First-principles data

Formula; Case; Method; Remark; Result
clean monoclinic HfO2(-111) surface; "Ta atom (in C8H24N4Ta; bonded to 4 N, and to 2 O of the surface) of the adsorbed product of the step Ta(NMe2)5 → Ta(NMe2)4* + NMe2*, θ = 0.76 nm⁻²"; PBEsol ΔSCF on r2SCAN+rVV10 geometries; "its lab check passed, but had no case like this; its calibration, in a metal, may not carry over; the product may have lower forms; less sure, as electrons probably drifted into a level that the hole pulls down; less sure for a transition metal in a compound"; BE(Ta 4f7/2) relative to E_vac of the surface prior to adsorption (single-line experimental calibration) 30.29 eV
uncovered, distorted (100) face of TaN in its cubic phase; "surface Ta atom (bonded to 5 N, and to O of the adsorbate; 0.4 Å below the adsorbate-free surface's top heavy atom) beside reacted SiMe3(OMe) (split into C3H9Si (on N) and CH3O (on Ta)), θ = 0.65 nm⁻²"; RPBE ΔSCF on r2SCAN+rVV10 geometries; "its lab check passed, but had no case like this; the thin slab distorts; the surface is metastable, as it has a lower form; the slab is probably too thin, so it may be 0.4 eV off; its calibration, in a metal, may not carry over; other products may be lower"; Ta 4f7/2 core-level binding energy relative to E_F (calibrated against one experimental peak) 24.06 eV
Ta(110) (clean surface); "surface Ta atom (bonded to 10 Ta, and to 3 C of the adsorbate; 0.1 Å below the adsorbate-free surface's top heavy atom) beside reacted hexafluorobutadiene (split into 4 × F (on Ta) and C4F2 (on Ta)), θ = 0.81 nm⁻²"; PBEsol ΔSCF on r2SCAN+rVV10 geometries; "its lab check passed, but had no case like this; other products may be lower"; "Ta 4f7/2 core-level binding energy relative to E_F (calibrated against one experimental peak) 21.91 eV; XPS chemical shift of Ta 4f7/2 from the substrate component 0.34 eV"
clean C54 TiSi2(001) surface; Ta atom (bonded to 4 N, and to 2 Si of the surface) of intact adsorbed Ta(NtBu)(NEt2)3, θ = 0.64 nm⁻²; PBEsol ΔSCF on r2SCAN+rVV10 geometries; "its lab check passed, but had no case like this; the thin slab distorts; the surface is metastable, as it has a lower form; partly dissociated, with a bond stretched by over 18%; its calibration, in a metal, may not carry over; at best metastable, as a reacted form is lower; a bond of the surface opens; less sure for a transition metal in a compound"; Ta 4f7/2 core-level binding energy relative to E_F (calibrated against one experimental peak) 23.63 eV
bare (10-10) face of AlN; "Ta atom (in Cl4Ta; bonded to 4 Cl, and to 2 N of the surface) of reacted TaCl5 (split into Cl4Ta (on Al and N) and Cl (on Al)), θ = 1.08 nm⁻²"; PBEsol ΔSCF on r2SCAN+rVV10 geometries; "its lab check passed, but had no case like this; its calibration, in a metal, may not carry over; other products may be lower; less sure for a transition metal in a compound"; BE(Ta 4f7/2) relative to E_vac of the surface prior to adsorption (single-line experimental calibration) 30.34 eV